Formula  Space group  Case  Functional  Average volume per atom [Å3/atom]
Ag1 Au1 Cl6  R-3  -1% equibiaxial strain in (0001)  N12  24.8